First-principles data

Task: estimate the harmonic transition-state theory on optB88-vdW//rev-vdW-DF2 result for cyclo[CH(SiH₃)CHCHCHCH]* → cyclo[CH(SiH₂)CHCHCHCH]* + H* on Si-terminated RhSi(011) (MnP type, b < a < c) (remark: the same calculation in rev-vdW-DF2 missed its lab check on barriers; the barrier may be too low, as DFT didn't follow the whole path; it probably has a faster way to split).
Answer: log10 of the site-normalized backward rate constant in s⁻¹ at unit coverages, 300 °C 3.1 and log10 γ at 300 °C, γ = reaction probability per gas-surface collision 0.0